DFT results

* In2Ga2PSb3 in P3m1: rVV10 E_form 0.0 eV/atom
* CuAu-type In0.5Ga0.5P, -2.4% biaxial strain in the (001) plane: mBJ harmonic mean of the directional hole effective masses 0.279 m0